Calculated properties

amorphous indium zinc oxide with an atomic In:Zn ratio of 2:1, O atom (bonded to 1 In and 3 Zn; 3.13 Å from the defect) at interstitial H (charge -1; as H on metal; nearest metals Zn at 1.8 Å, In at 1.9 Å, Zn at 2.3 Å, Zn at 2.9 Å and In at 3.5 Å) by HSE06 on r²SCAN geometries (remark: such values missed their lab check; a learned potential made the glass; usually not the lowest form at this charge) -> electric quadrupole coupling constant C_Q of the O-17 nucleus 2.21 MHz
amorphous indium gallium oxide with an atomic In:Ga ratio of 2:1, O atom (bonded to 3 Ga; 3.58 Å from the defect) at interstitial H (charge -1; as a hydroxyl; nearest metals Ga at 2.3 Å, In at 2.4 Å, In at 2.5 Å, In at 2.7 Å and In at 2.8 Å) by LAK on r²SCAN geometries (remark: such values missed their lab check; a learned potential made the glass; it may ionize in a larger cell; metals trap two of the electrons, and in HSE06 such forms are almost never as stable as charge +1) -> electric quadrupole coupling constant C_Q of the O-17 nucleus 5.68 MHz
amorphous phase of In-Ga-Zn-O with 2:1:2 cation stoichiometry, O atom (bonded to 2 In and 2 Zn; to 2 In and 1 Zn without the defect; 3.36 Å from the defect) at interstitial H (charge -1; as a hydroxyl; nearest metals In at 2.7 Å, Zn at 2.7 Å, Zn at 2.7 Å, Ga at 2.9 Å and Zn at 3.0 Å) by r2SCAN (remark: such values missed their lab check; a learned potential made the glass; metals trap two of the electrons, and in HSE06 such forms are almost never as stable as charge +1; includes a lasting rearrangement of the glass) -> electric quadrupole coupling constant C_Q of the O-17 nucleus 2.90 MHz, η (EFG) 0.13
amorphous Ga-Zn oxide (Ga:Zn = 1:1), O atom (bonded to 2 Ga and 1 Zn; 3.62 Å from the defect) at an O vacancy holding two H (charge +2; as one H on metal and a hydroxyl; the missing O was bonded to 2 Ga and 1 Zn; nearest metals Zn at 1.7 Å, Ga at 1.8 Å, Ga at 3.0 Å, Ga at 3.1 Å and Ga at 3.6 Å) by HSE06 on r²SCAN geometries (remark: such values missed their lab check; a learned potential made the glass; includes a lasting rearrangement of the glass) -> electric quadrupole coupling constant C_Q of the O-17 nucleus 6.37 MHz
amorphous In-Ga oxide (In:Ga = 3:1), O atom (bonded to 4 In; to 3 In without the defect; 3.26 Å from the defect) at an O vacancy with one H 3.6 Å away (charge -1; as H on metal; the missing O was bonded to 3 In and 1 Ga; the metals nearest to the vacant site are Ga at 1.3 Å, In at 1.7 Å, In at 2.6 Å, In at 2.6 Å and In at 3.7 Å) by r2SCAN (remark: such values missed their lab check; a learned potential made the glass; metals trap two of the electrons, and in HSE06 such forms are almost never as stable as charge +1) -> electric quadrupole coupling constant C_Q of the O-17 nucleus -2.92 MHz, η (EFG) 0.51
amorphous gallium zinc oxide with an atomic Ga:Zn ratio of 1:2, O atom (bonded to 3 Ga; 3.73 Å from the defect) at interstitial H (charge -1; as a hydroxyl; nearest metals Ga at 2.3 Å, Zn at 2.4 Å, Ga at 2.6 Å, Ga at 2.7 Å and Zn at 2.8 Å) by LAK on r²SCAN geometries (remark: such values missed their lab check; a learned potential made the glass; it may ionize in a larger cell; metals trap two of the electrons, and in HSE06 such forms are almost never as stable as charge +1) -> electric quadrupole coupling constant C_Q of the O-17 nucleus 5.49 MHz
a-Ga2O3, O atom (bonded to 3 Ga; 3.97 Å from the defect) at an O vacancy holding one H (charge +1; as H on metal; the missing O was bonded to 3 Ga; nearest metals Ga at 1.7 Å, Ga at 1.9 Å, Ga at 2.3 Å, Ga at 3.0 Å and Ga at 3.7 Å) by HSE06 on r²SCAN geometries (remark: such values missed their lab check; a learned potential made the glass) -> electric quadrupole coupling constant C_Q of the O-17 nucleus 5.63 MHz
amorphous In-Zn oxide (In:Zn = 1:2), O atom (bonded to 1 In and 3 Zn; 3.29 Å from the defect) at an O vacancy with one H 2.9 Å away (charge -1; as H on metal; the missing O was bonded to 4 Zn; the metals nearest to the vacant site are Zn at 1.5 Å, Zn at 1.6 Å, Zn at 1.8 Å, Zn at 2.3 Å and Zn at 3.2 Å) by HSE06 on r²SCAN geometries (remark: such values missed their lab check; a learned potential made the glass; it may ionize in a larger cell; metals trap two of the electrons, and in HSE06 such forms are almost never as stable as charge +1) -> electric quadrupole coupling constant C_Q of the O-17 nucleus 3.35 MHz
amorphous phase of In-Ga-Zn-O with 1:4:1 cation stoichiometry, O atom (bonded to 1 In and 3 Ga; 2.42 Å from the defect) at interstitial H (charge -1; as a hydroxyl; nearest metals Ga at 2.3 Å, Zn at 2.6 Å, Ga at 2.6 Å, In at 2.8 Å and Zn at 2.9 Å) by HSE06 on r²SCAN geometries (remark: such values missed their lab check; a learned potential made the glass; metals trap two of the electrons, and in HSE06 such forms are almost never as stable as charge +1; includes a lasting rearrangement of the glass) -> electric quadrupole coupling constant C_Q of the O-17 nucleus -2.66 MHz
amorphous In-Ga oxide (In:Ga = 1:1), O atom (bonded to 1 In and 2 Ga; 3.30 Å from the defect) at an O vacancy with one H 2.5 Å away (charge -1; as H on metal; the missing O was bonded to 3 In; the metals nearest to the vacant site are In at 1.6 Å, In at 1.9 Å, In at 2.2 Å, Ga at 3.2 Å and In at 3.5 Å) by LAK on r²SCAN geometries (remark: such values missed their lab check; a learned potential made the glass; metals trap two of the electrons, and in HSE06 such forms are almost never as stable as charge +1) -> electric quadrupole coupling constant C_Q of the O-17 nucleus 5.87 MHz
amorphous Ga-Zn oxide (Ga:Zn = 2:1), O atom (bonded to 2 Ga and 1 Zn; 3.86 Å from the defect) at an O vacancy holding two H (charge 0; as two H on metals; the missing O was bonded to 3 Ga; nearest metals Ga at 1.8 Å, Ga at 2.1 Å, Ga at 2.2 Å, Zn at 3.4 Å and Ga at 3.5 Å) by r2SCAN (remark: such values missed their lab check; a learned potential made the glass) -> electric quadrupole coupling constant C_Q of the O-17 nucleus 5.17 MHz, η (EFG) 0.41
amorphous gallium zinc oxide with an atomic Ga:Zn ratio of 5:1, O atom (of a hydroxyl; neighbours Ga at 1.88 Å (which has 5 O), Ga at 2.09 Å (5 O); H at 0.990 Å; 0.99 Å from the defect) at interstitial H (charge -1; as a hydroxyl; nearest metals Zn at 2.3 Å, Ga at 2.3 Å, Ga at 2.4 Å, Ga at 2.7 Å and Ga at 3.0 Å) by LAK on r²SCAN geometries (remark: such values missed their lab check; a learned potential made the glass; metals trap two of the electrons; includes a lasting rearrangement of the glass; the sign means little, as η is near 1) -> electric quadrupole coupling constant C_Q of the O-17 nucleus -5.63 MHz, η (EFG) 0.91
amorphous phase of In-Ga-Zn-O with 2:1:1 cation stoichiometry, O atom (bonded to 3 In and 1 Zn; 2.07 Å from the defect) at interstitial H (charge -1; as a hydroxyl; nearest metals Ga at 2.2 Å, Zn at 2.3 Å, In at 2.4 Å, In at 3.0 Å and In at 3.0 Å) by HSE06 on r²SCAN geometries (remark: such values missed their lab check; a learned potential made the glass; it may ionize in a larger cell; metals trap two of the electrons, and in HSE06 such forms are almost never as stable as charge +1) -> electric quadrupole coupling constant C_Q of the O-17 nucleus 1.57 MHz
amorphous In-Ga-Zn oxide (In:Ga:Zn = 3:1:1), O atom (bonded to 2 In and 2 Zn; 2.51 Å from the defect) at an O vacancy with one H 2.9 Å away (charge -1; as H on metal; the missing O was bonded to 2 In, 1 Ga and 1 Zn; the metals nearest to the vacant site are In at 1.4 Å, Ga at 1.7 Å, In at 2.5 Å, Zn at 2.5 Å and In at 3.6 Å) by r2SCAN (remark: such values missed their lab check; a learned potential made the glass; metals trap two of the electrons, and in HSE06 such forms are almost never as stable as charge +1) -> electric quadrupole coupling constant C_Q of the O-17 nucleus 2.08 MHz, η (EFG) 0.77
amorphous indium gallium oxide with an atomic In:Ga ratio of 1:2, O atom (bonded to 3 Ga; to 1 In and 2 Ga without the defect; 2.97 Å from the defect) at an O vacancy holding one H (charge +1; as H on metal; the missing O was bonded to 3 Ga; nearest metals Ga at 1.7 Å, Ga at 1.9 Å, Ga at 2.2 Å, In at 3.2 Å and Ga at 3.7 Å) by LAK on r²SCAN geometries (remark: such values missed their lab check; a learned potential made the glass; includes a lasting rearrangement of the glass) -> electric quadrupole coupling constant C_Q of the O-17 nucleus 4.27 MHz
amorphous phase of In-Ga-Zn-O with 1:2:1 cation stoichiometry, O atom (bonded to 1 In, 2 Ga and 1 Zn; 2.62 Å from the defect) at an O vacancy with two H 2.2 and 4.7 Å away (charge +2; as one H on metal and a hydroxyl; the missing O was bonded to 2 In, 1 Ga and 1 Zn; the metals nearest to the vacant site are Zn at 2.0 Å, Ga at 2.1 Å, In at 2.5 Å, In at 2.9 Å and Ga at 3.2 Å) by r2SCAN (remark: such values missed their lab check; a learned potential made the glass) -> electric quadrupole coupling constant C_Q of the O-17 nucleus 2.96 MHz, η (EFG) 0.82
amorphous phase of In-Ga-Zn-O with 2:3:1 cation stoichiometry, O atom (bonded to 3 In and 1 Ga; to 2 In and 1 Ga without the defect; 3.55 Å from the defect) at interstitial H (charge -1; as a hydroxyl; nearest metals Ga at 2.3 Å, In at 2.8 Å, In at 2.8 Å, In at 2.9 Å and Ga at 2.9 Å) by r2SCAN (remark: such values missed their lab check; a learned potential made the glass; metals trap two of the electrons, and in HSE06 such forms are almost never as stable as charge +1; includes a lasting rearrangement of the glass) -> electric quadrupole coupling constant C_Q of the O-17 nucleus 1.92 MHz, η (EFG) 0.81
amorphous indium zinc oxide with an atomic In:Zn ratio of 1:3, O atom (bonded to 1 In and 4 Zn at 1.96 to 2.52 Å), quenched sample no. 5, free of defects by r2SCAN (remark: such values missed their lab check; a learned potential made the glass) -> electric quadrupole coupling constant C_Q of the O-17 nucleus -0.87 MHz, η (EFG) 0.84
amorphous phase of In-Ga-Zn-O with 5:1:6 cation stoichiometry, O atom (bonded to 1 In and 3 Zn; 3.56 Å from the defect) at interstitial H (charge -1; as a hydroxyl; nearest metals Zn at 2.3 Å, Zn at 2.4 Å, Zn at 2.5 Å, In at 2.9 Å and Zn at 2.9 Å) by LAK on r²SCAN geometries (remark: such values missed their lab check; a learned potential made the glass; it may ionize in a larger cell; metals trap two of the electrons, and in HSE06 such forms are almost never as stable as charge +1; includes a lasting rearrangement of the glass) -> electric quadrupole coupling constant C_Q of the O-17 nucleus -1.64 MHz
amorphous indium zinc oxide with an atomic In:Zn ratio of 5:1, O atom (bonded to 3 In; 2.83 Å from the defect) at interstitial H (charge -1; as a hydroxyl; nearest metals Zn at 2.5 Å, Zn at 2.7 Å, In at 2.8 Å, In at 2.8 Å and In at 2.9 Å) by HSE06 on r²SCAN geometries (remark: such values missed their lab check; a learned potential made the glass; it may ionize in a larger cell; metals trap two of the electrons, and in HSE06 such forms are almost never as stable as charge +1) -> electric quadrupole coupling constant C_Q of the O-17 nucleus 5.16 MHz
amorphous In-Ga oxide (In:Ga = 1:5), O atom (bonded to 3 Ga; 2.96 Å from the defect) at an O vacancy (charge 0; the missing O was bonded to 3 Ga; nearest metals Ga at 1.4 Å, Ga at 1.6 Å, Ga at 2.8 Å, Ga at 3.2 Å and Ga at 3.4 Å) by LAK on r²SCAN geometries (remark: such values missed their lab check; a learned potential made the glass) -> electric quadrupole coupling constant C_Q of the O-17 nucleus 3.78 MHz
amorphous phase of In-Ga-Zn-O with 1:1:2 cation stoichiometry, O atom (bonded to 1 Ga and 3 Zn; 3.01 Å from the defect) at an O vacancy with one H 3.4 Å away (charge -1; as H on metal; the missing O was bonded to 1 Ga and 3 Zn; the metals nearest to the vacant site are Zn at 1.5 Å, Ga at 1.6 Å, Zn at 2.8 Å, Zn at 3.3 Å and Zn at 3.4 Å) by LAK on r²SCAN geometries (remark: such values missed their lab check; a learned potential made the glass; metals trap two of the electrons, and in HSE06 such forms are almost never as stable as charge +1) -> electric quadrupole coupling constant C_Q of the O-17 nucleus 2.30 MHz
amorphous phase of In-Ga-Zn-O with 1:3:6 cation stoichiometry, O atom (bonded to 1 In, 1 Ga and 1 Zn; 2.56 Å from the defect) at interstitial H (charge -1; as H on metal; nearest metals Ga at 1.6 Å, Ga at 2.0 Å, Ga at 2.9 Å, In at 3.0 Å and Zn at 3.3 Å) by LAK on r²SCAN geometries (remark: such values missed their lab check; a learned potential made the glass; usually not the lowest form at this charge) -> electric quadrupole coupling constant C_Q of the O-17 nucleus 4.67 MHz
amorphous In-Ga-Zn oxide (In:Ga:Zn = 4:1:1), O atom (bonded to 3 In and 1 Zn; 3.14 Å from the defect) at interstitial H (charge +1; as a hydroxyl; nearest metals Ga at 2.3 Å, Ga at 2.6 Å, In at 2.7 Å, Zn at 3.2 Å and In at 3.2 Å) by r2SCAN (remark: such values missed their lab check; a learned potential made the glass) -> electric quadrupole coupling constant C_Q of the O-17 nucleus -3.11 MHz, η (EFG) 0.51